Simulation summary

## TiNb₈ (I4/mmm)
DFT-r2SCAN results
nearest neighbours (Nb–Nb): 2.84 Å
nearest neighbours (Ti–Nb): 2.86 Å